Simulation summary

1. BaIn2O4 (Fd-3m), neutral O interstitial, 28-atom cell: r2SCAN maximum displacement of a host atom from its unrelaxed position 0.740 Å
2. MgZnCo4S8 (F-43m), neutral Cu interstitial, 28-atom cell: r2SCAN maximum displacement of a host atom from its unrelaxed position 0.327 Å
3. tetragonal Y2Ir3GaSi4 (P-4m2), neutral Si monovacancy (site 3 of 3), 30-atom cell: r2SCAN maximum displacement of a host atom from its unrelaxed position 2.156 Å
4. hexagonal Ti2Nb3CN4 (P-6m2), neutral C interstitial, 40-atom cell: r2SCAN maximum displacement of a host atom from its unrelaxed position 1.668 Å
5. trigonal YSb4Te7 (P-3m1), neutral H interstitial, 36-atom cell: r2SCAN+D3(BJ) maximum displacement of a host atom from its unrelaxed position 0.716 Å
6. trigonal SrAlSi2 (P-3m1), neutral H interstitial, 32-atom cell: r2SCAN maximum displacement of a host atom from its unrelaxed position 0.197 Å
7. tetragonal Sc2FeAg (P4/mmm), neutral Ag interstitial, 32-atom cell: r2SCAN maximum displacement of a host atom from its unrelaxed position 1.193 Å
8. orthorhombic ordered PbSe0.5Te0.5 (Pmmn), neutral Pb interstitial, 32-atom cell: r2SCAN maximum displacement of a host atom from its unrelaxed position 0.493 Å
9. monoclinic Sr2Pd4As3 (C2), neutral B interstitial, 36-atom cell: r2SCAN maximum displacement of a host atom from its unrelaxed position 0.587 Å
10. rhombohedral SnSSe (R3m), neutral H interstitial, 24-atom cell: r2SCAN maximum displacement of a host atom from its unrelaxed position 0.308 Å
11. CaAsP2 (P-1), neutral As vacancy, 32-atom cell: r2SCAN maximum displacement of a host atom from its unrelaxed position 0.285 Å
12. tetragonal Pd3Ni3GeSi5 (P4mm), neutral Ge monovacancy, 48-atom cell: r2SCAN maximum displacement of a host atom from its unrelaxed position 0.125 Å